The Sc$_\text{Si}$–Vac$_\text{C}$ center in 4H-silicon carbide (4H polytype, charge 0, spin 1/2, on the hexagonal site of C and the quasi-cubic site of Si, about Cs symmetry, nucleus: C with 4 Si at 1.88 to 1.92 Å and 1 Sc at 2.91 Å, 1.88 Å from the atom with the most spin) was studied in r2SCAN on HSE06 geometries (remark: in a test radical the isotropic part was over 25% off the all-electron value), where its isotropic ¹³C hyperfine coupling constant equals 42.7 MHz and its ¹³C anisotropic hyperfine parameter b (A∥ = a + 2b) equals 6.55 MHz.